We ran r2SCAN on an Zn-atom interstitial in amorphous SiCN:H film material with hydrogen concentration of 39 at.% (q = +2, ensemble mean over amorphous models, lowest-energy site in each) (remark: the glass is a bond-switching model) and found that its Bader charge of Zn is 1.05 e and its net spin moment is 0 μB.
When the gas-phase reaction ZrCl3I → ZrCl3 + I is calculated with ωB97M(2)//PBE0-D3(BJ) (remark: not checked against measurements), the bond dissociation enthalpy at 298 K is 328.2 kJ/mol.
When the ligand transfer F* + HCl → Cl* + HF, which hands Cl to a top Al atom (originally bonded to 2 O and 2 F) on fluorinated α-phase Al2O3(0001) with 10.2 F per square nanometre (periodic surface cell, 1.37 nm² in area) is calculated with HSE06-D3(BJ)//r2SCAN+rVV10 (remark: r2SCAN+rVV10 missed its lab check on barriers; no saddle was found; the starting site has a lower form), the activation barrier (from the adsorbed state) is 0.47 eV and the overall barrier (largest rise from any state to a later one, desorption included) is 0.47 eV.
When RuF4 adsorbed on Ru(0001) is calculated with RPBE//rev-vdW-DF2 (remark: the same calculation in rev-vdW-DF2 missed its lab check on binding energies; some starts fell apart, so it may be short-lived), the harmonic free energy of adsorption at 10 Pa (200 °C) is -0.99 eV, the harmonic free energy of adsorption at 10 Pa (300 °C) is -0.70 eV and the harmonic free energy of adsorption at 10 Pa (400 °C) is -0.42 eV.
We ran HSE06-D3(BJ)//r2SCAN+rVV10 on HfCl4 adsorbed on a full inhibitor layer of butyl(dimethylamino)dimethylsilane (bound by SiMe2(nBu)(NMe2) + H* → SiC6H15* + C2H7N; 2.1 per nm²), less one molecule per cell, on amorphous SiO2 with 4.1 OH per nm² (1.45 nm² cell) (remark: not checked against measurements; one patch of a glass that a learned potential made; the slab has a lower form) and found that its molecular adsorption energy (negative if bound) is -1.06 eV.
We ran r2SCAN on an O atom (bonded to 2 In and 2 Zn at 1.93 to 2.30 Å) in amorphous In-Zn-O with In:Zn = 1:1 (defect-free, melt-quenched sample 1) (remark: such values missed their lab check; a learned potential made the glass; the sign means little, as η is near 1) and found that its quadrupole coupling C_Q of ¹⁷O is 1.22 MHz and its field-gradient asymmetry η is 0.97.
When the (Ge(Zr)–O(i)) defect complex in baddeleyite (zirconium(IV) oxide) (charge -2, on the O site with 3 Zr at 2.05 to 2.16 Å, atom: Zr with 8 O at 2.06 to 2.48 Å, 1.9 Å from the defect) is calculated with r2SCAN ΔSCF (remark: such values missed their lab check, which had only other elements), the core-level Zr 3d binding-energy shift (relative to the perfect crystal) is -0.66 eV, the initial-state part of the Zr 3d shift (relative to the perfect crystal) is -0.58 eV and the final-state (screening) part of the Zr 3d shift (relative to the perfect crystal) is -0.08 eV.
We ran optB88-vdW on rev-vdW-DF2 geometries on an ordered monolayer of the phosphonic acid C4H11O3P (R-PO(OH)2 → RPO3* + H2, R = butyl) on bare Mo(110) surface (areal density 3.58 nm⁻², 1-molecule supercell) (remark: not checked against measurements; noisy by about 0.05 eV) and found that its work function of the uncoated surface is 4.85 eV.
We ran r2SCAN on HSE06 geometries on the point defect Al(Hf) in hafnium zirconate in Pc, monoclinic (polar orthorhombic phase, Hf and Zr in alternate (001) planes, charge 0, spin 1/2, about C1 symmetry, nucleus: O with 1 Hf at 2.02 Å and 2 Zr at 2.02 to 2.12 Å, 2.81 Å from the atom with the most spin) (remark: a lower, rearranged state exists) and found that its quadrupole coupling eQVzz/h of ¹⁷O is -1.06 MHz and its net spin on the atom (in its Voronoi cell) is 0.017 electrons.
When an O atom (neighbours Ga at 1.86 Å (which has 4 O), Ga at 1.90 Å (4 O), In at 2.26 Å (6 O); 2.5 Å from the defect) at interstitial H (charge -1; as H on metal; nearest metals Ga at 1.7 Å, Ga at 1.7 Å, Ga at 2.8 Å, Ga at 3.1 Å and Zn at 3.3 Å) in amorphous 2:1:1 indium-gallium-zinc oxide is calculated with HSE06 ΔSCF on r2SCAN geometries (remark: not checked against measurements; a learned potential made the glass; usually not the lowest form at this charge; without the cell's charged background, about 0.2 eV higher per unit of positive charge), the core-level O 1s binding-energy shift (relative to its element's mean in the defect-free film) is -0.03 eV.
We ran HSE06 on r2SCAN geometries on a Ga atom (bonded to 4 O at 1.81 to 1.86 Å) in amorphous 1:1:2 indium-gallium-zinc oxide (defect-free, melt-quenched sample 2) (remark: such values missed their lab check; a learned potential made the glass) and found that its quadrupole coupling C_Q of ⁷¹Ga is 12.4 MHz.
We ran HSE06 on intralayer Hf interstitial in free-standing monolayer 1T-HfS2 (remark: depends on the cell's size; the same atoms are lower as another defect; not checked against measurements) and found that its formation energy when neutral (from hcp Hf) is 2.14 eV, its formation energy when neutral (Hf-rich) is 2.14 eV and its formation energy when neutral (S-rich) is 7.45 eV.
When the reaction [C4H7O]* + Hf(NMe2)4 → NMe2* + [C4H7O]Hf(NMe2)3* (Hf(NMe2)4 = tetrakis(dimethylamido)hafnium) at a full inhibitor layer of butanal (bound by butanal → C4H7O* + H*; 3.8 per nm²) on bare TiSi2(001) in the C54 phase (10 Pa gas pressure, 1.57 nm² cell) is calculated with transition-state theory on optB88-vdW//r2SCAN+rVV10 (remark: not checked against measurements; from a constrained structure, not a true saddle; the slab has a lower form; with estimated vibrations), the log10 of the rate constant of the reaction from the adsorbed state in s⁻¹ (250 °C) is -8.6.
We ran RPBE on the jump of one host Hf atom into a neighboring Hf vacancy in HfSi2 in Cmcm (3.58 Å jump with fractional vector 0, -0.21, -0.5) (remark: not checked against measurements; another atom leaves its site on the way) and found that its energy barrier is 5.13 eV.
We ran HSE06 on r2SCAN+rVV10 geometries on tetragonal Hf0.5Zr0.5O2:La,Ta (P42/nmc, 6.25% La and 6.25% Ta relative to all cations) (fully relaxed, single Hf14Zr14La2Ta2O64 SQS) (remark: not checked against measurements) and found that its highest filled level relative to the polar Pca21 phase's (aligned at the anions) is -0.13 eV and its lowest empty level relative to the polar Pca21 phase's (aligned at the anions) is 0.06 eV.
We ran HSE06 on r2SCAN geometries on an In atom (bonded to 5 O; to 6 O without the defect; 2.55 Å from the defect) at an O vacancy (charge 0; the missing O was bonded to 1 In and 2 Ga; nearest metals Ga at 1.3 Å, Ga at 1.7 Å, In at 2.5 Å, Ga at 3.1 Å and Ga at 3.4 Å) in amorphous 1:4:1 indium-gallium-zinc oxide (remark: such values missed their lab check, which had only other elements; a learned potential made the glass) and found that its quadrupole coupling C_Q of ¹¹⁵In is 278 MHz.